Calculated properties

Rb$_3$Bi (space group Fm-3m), P = 2 GPa | GGA-PBE | m$_e$* 0.08 m0
P$_2$Se$_5$ (space group Fdd2), biaxially strained by -2.4% in the (100) plane | GGA-PBEsol | maximum first-shell Se–neighbour separation r$_{max}$ 2.359 Å | strain along the (100) plane normal 1.104 %
SrBaRu$_2$O$_6$ (space group Fm-3m) | GGA-PBEsol | DOS near E$_F$ (about ±0.2 eV) 0.572 states/eV per atom | spin polarization near E$_F$ 12.71 %
K$_6$SbBi (space group P-6m2) | GGA-PBE | crystallographic density D$_x$ 2.587 g/cm^3 | average distance from each atom to its closest neighbor 3.599 Å | a-axis length 6.179 Å | cell parameter along the c axis 10.98 Å | average first-shell bond length around the K site 3.926 Å
BaSrHfNbO$_6$ (space group P4/nmm) | MACE-MPA-0 (machine-learned potential) | maximum zone-centre phonon frequency ω$_{max}$ of the modelled cell 707.9 cm⁻¹ | energy difference ΔE with respect to the F-43m ordered configuration -3.107 meV atom⁻¹
L11 PtPd (space group R-3m), -3% biaxial strain in the (0001) plane | GGA-PBEsol | computed energy gap 0.0 eV
Bi$_2$Te$_2$S, freestanding sheet, uniaxial strain of +3.6% parallel to the shortest primitive vector, no Poisson relaxation | HSE | computed minimum direct energy gap 1.513 eV
Fe$_3$Co$_3$Si$_2$ (space group R3m) | DFT-LDA | largest on-site spin moment 2.859 μ_B
PbCu$_2$ (space group I4/mmm) | PET-OMat-S (machine-learned potential) | single-crystal elastic constant C44 6.24 GPa | Poisson's ratio (Voigt–Reuss–Hill average) 0.417 | polycrystalline longitudinal sound velocity 2.966 km/s | v$_t$ (polycrystal) 1.121 km/s | Debye temperature from elastic wave velocities 144.9 K
Y$_2$Si$_2$O$_7$ (space group P2$_1$/m) | GGA-PBEsol | formation energy -3.3 eV atom⁻¹
Mn3Co3Al2N2 (space group Pmmm) | GGA-PBEsol | V/N 10 Å^3/atom
monoclinic AgInCl4 (silver indium chloride) (space group C2/m, monoclinic) | PBE+D3(BJ) | formation energy -1.0 eV atom⁻¹
AgCrSeTe (space group R3m) | SevenNet-0 (machine-learned potential) (remark: without LO-TO splitting) | highest-frequency Γ mode without LO–TO splitting 210 cm⁻¹
Pt$_2$PdNiSi$_4$ (space group Pm) | MACE-MPA-0 (machine-learned potential) | Hill shear modulus 68.30 GPa | Young's modulus (Voigt–Reuss–Hill average) 180.6 GPa
MgPbO$_3$ (space group R-3), P = 5 GPa | GGA-PBEsol | ΔH relative to R3c 22.27 meV atom⁻¹
Ge2SbAuTe5 (space group P3m1), +2% biaxial strain in the (0001) plane | GGA-PBEsol | DOS near E$_F$ (about ±0.2 eV) 0.608 states/eV per atom